| compound | symmetry | theory | Frohlich binding (hole) [meV] | Frohlich binding (electron) [meV] |
|---|---|---|---|---|
| orthorhombic Mg₂GaO₂(BO₃) | Pbam, orthorhombic | r²SCAN | 538 | 144 |
| orthorhombic Sn₃GeO₈ | Immm, orthorhombic | r²SCAN | 193 | 76 |
| InAl3P4 | P-43m | r²SCAN | 23 | 18 |
| shandite-type Co₃InSnS₂ | - | r²SCAN | 8 | 13 |
| delafossite CuGaO2 | R-3m | r²SCAN | 127 | 54 |
| tetragonal SrCu₂O₂ | I4₁/amd, tetragonal | r²SCAN | 83 | 41 |
| triclinic Hf₃ZrO₈ | P1̄, triclinic | r²SCAN | 282 | 234 |
| chalcopyrite copper aluminum telluride | - | r²SCAN | 8 | 5 |
| Cu6Zn3As4S12 | R3 | r²SCAN | 12 | 12 |
| alpha-cadmium diphosphide | - | r²SCAN | 9 | 9 |
| AgCuGa2Se4 | I-4 | r²SCAN | 11 | 5 |
| tetragonal Ag₂BeGeS₄ | I4̄, tetragonal | r²SCAN | 35 | 17 |
| orthorhombic dysprosium orthoaluminate (DyAlO₃) | Pnma, orthorhombic | r²SCAN | 305 | 277 |
| Ag2GaAlSe4 | I-4 | r²SCAN | 19 | 9 |
| antifluorite Na2Se | Fm-3m | r²SCAN | 129 | 40 |
| B1 yttrium mononitride | - | r²SCAN | 63 | 44 |
| α-lithium nitridovanadate | - | r²SCAN | 148 | 182 |
| tetragonal Pt₄SeS₃ | P4̄m2, tetragonal | r²SCAN | 3 | 3 |
| α-Si3N4 | P31c | r²SCAN | 278 | 138 |
| 2H-tungsten telluride | P6₃/mmc, hexagonal | r²SCAN | 1 | 1 |
| enargite-type copper selenophosphate | - | r²SCAN | 3 | 1 |
| MgZn2N2 | P-3m1 | r²SCAN | 89 | 31 |
| half-Heusler LiCdAs | - | r²SCAN | 13 | 4 |
| cubic cuprous nitride (Cu₃N) | Pm3̄m, cubic | r²SCAN | 2 | 1 |